Al2O3-on-GaN heterostructure with (0001) substrate orientation, O atom (bonded to 4 Al at 1.79 to 2.09 Å; 4.9 Å into the amorphous Al2O3 from the interface at the Ga face (0001) of GaN) in a stack
functional: PBEsol ΔSCF on HSE06 geometries
remark: atoms' shifts narrowly missed their lab check; one small model of the interface; the glass has partly ordered
O 1s core-level shift with respect to the mean binding energy in the a-Al2O3 interior: 0.24 eV
O 1s binding-energy shift in the initial-state approximation, referenced to the mean line inside the amorphous Al2O3 layer: 0.26 eV
final-state contribution to the O 1s core-level shift relative to the mean line inside the amorphous Al2O3: -0.02 eV

a-SiO2-coated a-InGaZnO4 (model structure 2), O atom (bonded to 1 Ga at 1.96 Å, 2 Zn at 1.98 to 2.12 Å and 1 In at 2.09 Å; 2.9 Å from the defect's centre; 2.8 Å into the amorphous InGaZnO4 from the interface) at an O vacancy with added 2 F (charge 0; 2.0 Å into the amorphous InGaZnO4 from the interface) in a stack
functional: HSE06 ΔSCF
remark: atoms' shifts narrowly missed their lab check; one small model of the interface
O 1s chemical shift relative to the same atom in the absence of the defect: -0.42 eV

wurtzite ZnO, lithium substituting for zinc, charge -1, atom: O with 3 Zn at 1.92 to 1.93 Å and 1 Li at 1.98 Å, 2.0 Å from the defect
functional: r2SCAN ΔSCF
remark: such values missed their lab check
ΔE_B(O 1s) relative to the perfect crystal: -0.97 eV
O 1s initial-state CLS vs. defect-free bulk: -1.08 eV
final-state contribution to the O 1s core-level shift relative to the perfect crystal: 0.11 eV

bare Mo(110) slab, O atom (bonded to Ru) of intact adsorbed RuO4, surface concentration Γ = 0.89 nm⁻²
functional: r2SCAN ΔSCF on r2SCAN+rVV10 geometries
remark: not checked against measurements; partly dissociated, with a bond stretched by over 18%; at best metastable, as a reacted form is lower; a charge-transfer final state, so the main line may lie higher
O 1s BE shift (after adding the work function of the surface without adsorbates, reference: O attached to Ru in RuO4 vapor): -4.71 eV
final-state term of ΔBE(O 1s) vs. O bonded to Ru in gas-phase RuO4, after adding the work function Φ of the adsorbate-free surface: -3.61 eV

amorphous In2O3, hydroxyl's O at interstitial H (charge -1; with two electrons trapped on metals)
functional: LAK ΔSCF on r2SCAN geometries
remark: a learned potential made the glass; without the cell's charged background, about 0.2 eV higher per unit of positive charge; most sites may ionize in a larger cell; some sites aren't minima in HSE06; most sites include a lasting rearrangement of the glass; most sites are probably less stable than at charge +1
average O 1s binding energy shift of 16 sites with respect to the O average in the defect-free film: 1.43 eV
O 1s core-level binding energy shift relative to the O average in the defect-free film (minimum over 16 sites): 1.01 eV
E_b(O 1s, highest of 16 sites) − E_b(O 1s, defect-free film mean): 1.93 eV

amorphous In-Ga-Zn oxide (In:Ga:Zn = 2:1:1), O atom (neighbours Ga at 1.86 Å (which has 4 O), In at 2.18 Å (4 O), In at 2.19 Å (5 O), Zn at 2.22 Å (4 O); 2.68 Å from the defect) at an O vacancy holding one H (charge +1; as H on metal; the missing O was bonded to 2 Ga and 1 Zn; nearest metals Ga at 1.8 Å, Zn at 1.9 Å, Ga at 2.6 Å, Ga at 2.7 Å and Ga at 3.7 Å)
functional: HSE06 ΔSCF on r2SCAN geometries
remark: not checked against measurements; a learned potential made the glass; without the cell's charged background, about 0.2 eV higher per unit of positive charge
ΔBE(O 1s) relative to the O mean in the defect-free film: 0.77 eV

beta-Si3N4, interstitial oxygen atom complexed with phosphorus substituting for silicon, charge -1, atom: O with 1 P at 1.49 Å, part of the defect
functional: HSE06 ΔSCF on r2SCAN geometries
remark: such values missed their lab check
O 1s core-level binding energy shift relative to substitutional O on the N site in charge state +1: -4.61 eV

bare Ir(111) slab, O atom (bonded to S) of intact adsorbed SO2, surface concentration Γ = 0.98 nm⁻²
functional: RPBE ΔSCF on r2SCAN+rVV10 geometries
remark: not checked against measurements
O 1s BE shift (after adding the work function of the surface without adsorbates, reference: O attached to S in SO2 vapor): -4.35 eV